According to r2SCAN+rVV10, the reaction BuNH2 → C4H10N* + H* (by C-H scission, with the H going to the surface's N; BuNH2 = butylamine) on TiN(100) (clean surface) (1.16 nm² of surface per supercell) has a Bader charge on the reacting Ti atom in the transition state of 1.86 e, a Bader charge on the reacting N atom in the transition state of -1.72 e, a Bader charge on the reacting C atom in the transition state of -0.31 e and a Bader charge on the reacting H atom in the transition state of 0.34 e. According to r2SCAN+rVV10, the etch step CH3F(g) → CH3 (on 1 O) + F (on 1 Ti) (CH3F breaking its C-F bond) on clean anatase TiO2(101) (periodic surface cell, 1.16 nm² in area) has a Bader charge on the reacting Ti atom in the transition state of 2.37 e, a Bader charge on the reacting O atom in the transition state of -1.07 e, a Bader charge on the reacting C atom in the transition state of 0.20 e and a Bader charge on the reacting F atom in the transition state of -0.65 e. At the r2SCAN+rVV10 level, the reaction HfCp(NMe2)3 → Hf(NMe2)3* + C5H5* (HfCp(NMe2)3 = (cyclopentadienyl)tris(dimethylamido)hafnium) on bare C54-TiSi2(001) (1.57 nm² cell) (remark: the slab has a lower form) shows a Bader charge on the reacting Ti atom in the transition state of 1.36 e, a Bader charge on the reacting Si atom in the transition state of -0.81 e and a Bader charge on the reacting Hf atom in the transition state of 2.09 e. At the r2SCAN+rVV10 level, the etch step *Sr + *OH + HF(g) → *Sr-F + H2O(g) (HF turning OH into H2O, with its F going to Sr; once the site has reacted with 1 HF) on tetragonal SrTiO3(001) (clean, SrO-terminated) (periodic surface cell, 1.21 nm² in area) (remark: the saddle covers only a later part of the step) shows a Bader charge on the reacting Ti atom in the transition state of 2.30 e, a Bader charge on the reacting O atom in the transition state of -1.26 e, a Bader charge on the reacting F atom in the transition state of -0.85 e and a Bader charge on the reacting H atom in the transition state of 0.64 e.